Computed values

A gain peak (mostly the Si-H stretch of SiH bonded to Ge and two Si) in the infrared difference spectrum (after less before, reacting groups only, field normal to the surface, 20 cm-1 line width) of the step GeH4(g) → GeH3* + H* (at two bonded surface atoms (bare Ge and bare Ge)) on otherwise H-terminated Si(110) (cell covering 1.3 square nanometres) was studied in r²SCAN+rVV10 (remark: not checked against measurements; the product may have lower forms), where its infrared intensity gained (per cell, as that of one line of the same height) equals 8.6 km/mol.